DFT results

compound	symmetry	method	result
SrMgGaGe$_2$	I$\bar{4}$m2	r2SCAN	plasma frequency 4.54 eV; rms Fermi velocity 7.48 ×10⁵ m/s; resistivity times mean free path 19.2 ×10⁻¹⁶ Ω m²; lowest plasma frequency 3.16 eV; highest plasma frequency 6.47 eV; resistivity times mean free path along best axis 9.89 ×10⁻¹⁶ Ω m²
La3Zn2Al4	C2/m	r2SCAN	plasma frequency 2.71 eV; rms Fermi velocity 3.43 ×10⁵ m/s; resistivity times mean free path 24.6 ×10⁻¹⁶ Ω m²; lowest plasma frequency 2.32 eV; highest plasma frequency 2.92 eV; resistivity times mean free path along best axis 22.2 ×10⁻¹⁶ Ω m²
Y4InSnC2	P-6m2	r2SCAN	plasma frequency 3.91 eV; rms Fermi velocity 7.70 ×10⁵ m/s; resistivity times mean free path 28.2 ×10⁻¹⁶ Ω m²; lowest plasma frequency 0.28 eV; highest plasma frequency 4.78 eV; resistivity times mean free path along best axis 18.9 ×10⁻¹⁶ Ω m²
Ca$_2$NiRh$_3$Ga$_4$	P$\bar{4}$m2	r2SCAN	plasma frequency 4.13 eV; rms Fermi velocity 5.64 ×10⁵ m/s; resistivity times mean free path 16.7 ×10⁻¹⁶ Ω m²; lowest plasma frequency 3.35 eV; highest plasma frequency 4.47 eV; resistivity times mean free path along best axis 14.3 ×10⁻¹⁶ Ω m²
CePdGa	Pnma	r2SCAN	plasma frequency 2.50 eV; rms Fermi velocity 2.84 ×10⁵ m/s; resistivity times mean free path 25.2 ×10⁻¹⁶ Ω m²; lowest plasma frequency 2.33 eV; highest plasma frequency 2.69 eV; resistivity times mean free path along best axis 22.1 ×10⁻¹⁶ Ω m²
Sr$_2$ZnAl	R3m	r2SCAN+rVV10	plasma frequency 3.46 eV; rms Fermi velocity 4.45 ×10⁵ m/s; resistivity times mean free path 20.0 ×10⁻¹⁶ Ω m²; lowest plasma frequency 3.37 eV; highest plasma frequency 3.62 eV; resistivity times mean free path along best axis 16.6 ×10⁻¹⁶ Ω m²
V6Cr5Rh	Immm	r2SCAN	plasma frequency 4.60 eV; rms Fermi velocity 4.16 ×10⁵ m/s; resistivity times mean free path 11.3 ×10⁻¹⁶ Ω m²; lowest plasma frequency 4.17 eV; highest plasma frequency 5.02 eV; resistivity times mean free path along best axis 9.63 ×10⁻¹⁶ Ω m²
Ti$_2$Fe$_3$Sb$_2$	R3m	r2SCAN	plasma frequency 0.79 eV; rms Fermi velocity 1.41 ×10⁵ m/s; resistivity times mean free path 119 ×10⁻¹⁶ Ω m²; lowest plasma frequency 0.74 eV; highest plasma frequency 0.87 eV; resistivity times mean free path along best axis 95.3 ×10⁻¹⁶ Ω m²
Ti$_6$AuBi	Pm$\bar{3}$	r2SCAN	plasma frequency 2.21 eV; rms Fermi velocity 2.17 ×10⁵ m/s; resistivity times mean free path 22.7 ×10⁻¹⁶ Ω m²
Y$_3$SnTe$_2$	C2/c	r2SCAN+rVV10	plasma frequency 3.58 eV; rms Fermi velocity 6.90 ×10⁵ m/s; resistivity times mean free path 27.0 ×10⁻¹⁶ Ω m²; lowest plasma frequency 3.40 eV; highest plasma frequency 3.71 eV; resistivity times mean free path along best axis 25.3 ×10⁻¹⁶ Ω m²
NbRh4Zn3	P4/mmm	r2SCAN	plasma frequency 3.63 eV; rms Fermi velocity 5.21 ×10⁵ m/s; resistivity times mean free path 21.7 ×10⁻¹⁶ Ω m²; lowest plasma frequency 3.46 eV; highest plasma frequency 3.96 eV; resistivity times mean free path along best axis 18.6 ×10⁻¹⁶ Ω m²
Mn$_2$NbGa	P4/mmm	r2SCAN	plasma frequency 2.86 eV; rms Fermi velocity 2.81 ×10⁵ m/s; resistivity times mean free path 18.7 ×10⁻¹⁶ Ω m²; lowest plasma frequency 1.53 eV; highest plasma frequency 3.33 eV; resistivity times mean free path along best axis 14.0 ×10⁻¹⁶ Ω m²
Ba$_2$Pd$_6$ZnP	R$\bar{3}$m	r2SCAN	plasma frequency 1.55 eV; rms Fermi velocity 1.59 ×10⁵ m/s; resistivity times mean free path 35.5 ×10⁻¹⁶ Ω m²; lowest plasma frequency 1.03 eV; highest plasma frequency 1.75 eV; resistivity times mean free path along best axis 28.4 ×10⁻¹⁶ Ω m²
Ca3Ag3Zn2	Cmcm	r2SCAN	plasma frequency 3.94 eV; rms Fermi velocity 5.55 ×10⁵ m/s; resistivity times mean free path 19.5 ×10⁻¹⁶ Ω m²; lowest plasma frequency 2.71 eV; highest plasma frequency 4.64 eV; resistivity times mean free path along best axis 14.2 ×10⁻¹⁶ Ω m²
Zr2TiN	Immm	r2SCAN	plasma frequency 3.52 eV; rms Fermi velocity 3.73 ×10⁵ m/s; resistivity times mean free path 16.1 ×10⁻¹⁶ Ω m²; lowest plasma frequency 2.72 eV; highest plasma frequency 4.56 eV; resistivity times mean free path along best axis 9.69 ×10⁻¹⁶ Ω m²
Mn$_2$FeNi	P4mm	r2SCAN	plasma frequency 3.06 eV; rms Fermi velocity 3.46 ×10⁵ m/s; resistivity times mean free path 21.8 ×10⁻¹⁶ Ω m²; lowest plasma frequency 1.36 eV; highest plasma frequency 3.63 eV; resistivity times mean free path along best axis 16.7 ×10⁻¹⁶ Ω m²
ScMgRh$_5$P$_2$	P4/mmm	r2SCAN	plasma frequency 4.30 eV; rms Fermi velocity 3.96 ×10⁵ m/s; resistivity times mean free path 11.4 ×10⁻¹⁶ Ω m²; lowest plasma frequency 4.22 eV; highest plasma frequency 4.46 eV; resistivity times mean free path along best axis 11.1 ×10⁻¹⁶ Ω m²
MoCr$_{10}$C$_3$	Fm$\bar{3}$m	r2SCAN	plasma frequency 0.84 eV; rms Fermi velocity 0.81 ×10⁵ m/s; resistivity times mean free path 62.0 ×10⁻¹⁶ Ω m²
HfTiCSe	P6$_3$mc	r2SCAN	plasma frequency 2.78 eV; rms Fermi velocity 4.26 ×10⁵ m/s; resistivity times mean free path 32.2 ×10⁻¹⁶ Ω m²; lowest plasma frequency 2.44 eV; highest plasma frequency 2.94 eV; resistivity times mean free path along best axis 27.9 ×10⁻¹⁶ Ω m²
Sc2Au4ZnSn	R-3m	r2SCAN	plasma frequency 4.81 eV; rms Fermi velocity 6.15 ×10⁵ m/s; resistivity times mean free path 14.1 ×10⁻¹⁶ Ω m²; lowest plasma frequency 4.75 eV; highest plasma frequency 4.94 eV; resistivity times mean free path along best axis 13.3 ×10⁻¹⁶ Ω m²
Ti$_2$V$_2$Zn	I4/mmm	r2SCAN	plasma frequency 2.95 eV; rms Fermi velocity 2.20 ×10⁵ m/s; resistivity times mean free path 13.2 ×10⁻¹⁶ Ω m²; lowest plasma frequency 2.02 eV; highest plasma frequency 3.32 eV; resistivity times mean free path along best axis 10.3 ×10⁻¹⁶ Ω m²
Sc5Sn3S	P63/mcm	r2SCAN	plasma frequency 1.65 eV; rms Fermi velocity 2.04 ×10⁵ m/s; resistivity times mean free path 39.2 ×10⁻¹⁶ Ω m²; lowest plasma frequency 1.58 eV; highest plasma frequency 1.78 eV; resistivity times mean free path along best axis 30.5 ×10⁻¹⁶ Ω m²
ZrTa	P4/nmm	r2SCAN	plasma frequency 5.53 eV; rms Fermi velocity 4.38 ×10⁵ m/s; resistivity times mean free path 7.37 ×10⁻¹⁶ Ω m²; lowest plasma frequency 4.35 eV; highest plasma frequency 6.03 eV; resistivity times mean free path along best axis 6.12 ×10⁻¹⁶ Ω m²
Li4Ba2TlBi3	P-4m2	r2SCAN+rVV10	plasma frequency 2.90 eV; rms Fermi velocity 4.97 ×10⁵ m/s; resistivity times mean free path 32.4 ×10⁻¹⁶ Ω m²; lowest plasma frequency 1.10 eV; highest plasma frequency 3.46 eV; resistivity times mean free path along best axis 23.4 ×10⁻¹⁶ Ω m²